substitutional Si on the Ti site at the coherent C54 TiSi2(001)/O-terminated α-quartz SiO2(0001) interface, most stable site, one antisite atom per 0.59 nm², matched at 1:1 surface cells, rotated by 0.1°, SiO2 strained by -2.9% and -3.4%, with a the shortest axis and c the longest / r2SCAN meta-GGA (remark: an idealized interface, with no sites tried inside the SiO2) / shortest Si-O distance from the antisite atom: 1.64 Å / shortest Si-Si distance from the antisite atom: 2.26 Å / Voronoi volume of the Si antisite atom: 12.2 Å³